Bi2Br3Cl3, sheet by LAK (remark: doubtful: the cell and its end members may not have kept one structure) -> energy of mixing from BiBr3 and BiCl3 as such sheets 0.368 meV/atom
Bi2Br5Cl, sheet by r2SCAN (remark: doubtful: the cell and its end members may not have kept one structure) -> energy of mixing from BiBr3 and BiCl3 as such sheets 0.526 meV/atom